{"compound": "MnCoN₂", "space_group": "I-42d", "method": "DFT (r2SCAN)", "net moment [μB/atom]": 0.0}
{"compound": "Sc₅La₃O₁₂", "space_group": "Pm", "system": "vacant oxygen site", "method": "the study of a defect (r2SCAN, against HSE06's band edges)", "mid-gap formation energy of an O vacancy at the oxygen-poor limit [eV]": -1.28}
{"compound": "CaTeF₆", "space_group": "R3m", "method": "r2SCAN0", "calculated least direct gap [eV]": 7.68, "density [g/cm³]": 3.24}
{"compound": "(0 1 0)-oriented SnMgNa₂Si₄O₁₂ surface", "space_group": "P2/c", "method": "DFT (r2SCAN)", "surface energy [J/m2]": 1.2}
{"compound": "NaKGe₂O₅", "space_group": "P2₁/c", "method": "r2SCANh", "calculated band gap [eV]": 4.8}
{"compound": "SrCu2O3", "space_group": "Cmmm", "method": "r2SCAN+U", "bulk modulus [GPa]": 108}
{"compound": "copper(III) oxide", "space_group": "Fdd2", "method": "r2SCAN+U+rVV10", "net moment [μB/atom]": 0.0}
{"compound": "Zr₈GeSi₇", "space_group": "P2₁/m", "method": "DFT (r2SCAN)", "volume [Å³/atom]": 18}
{"compound": "ReLiN₂", "space_group": "P6₃/mmc", "method": "DFT (r2SCAN)", "energy of formation [eV/atom]": -0.7}
{"compound": "Be₅Zr₃Si", "space_group": "P-6m2", "method": "DFT (r2SCAN)", "net moment [μB/atom]": 0.0}
{"compound": "TaBiCaSrO₆", "space_group": "R3", "method": "DFT (r2SCAN)", "depth of the self-trapped hole's level [eV]": 1.30, "hole self-trapping energy [eV]": 0.45}
{"compound": "Re₂MgN₄", "space_group": "Pnnm", "method": "hybrid DFT (HSE06)", "calculated band gap [eV]": 0.9}
{"compound": "(10-11)-oriented Th₆BaK₆F₃₀ surface", "space_group": "R-3", "method": "DFT (r2SCAN)", "surface energy [J/m2]": 0.6}
{"compound": "BiCa₄Sr₁₂As₃Te₁₀", "space_group": "R3m", "method": "hybrid DFT (HSE06)", "calculated band gap [eV]": 1.6}
{"compound": "GaIn₁₅O₂₄", "space_group": "R-3", "method": "DFT (r2SCAN)", "net moment [μB/atom]": 0.0}
{"compound": "InCo₆Sc₁₂", "space_group": "Im-3", "method": "DFT (r2SCAN)", "density [g/cm³]": 4.60, "energy above competing phases [meV/atom]": 47, "cohesive energy [eV/atom]": 4.38, "states at Fermi level [per eV per atom]": 0.67}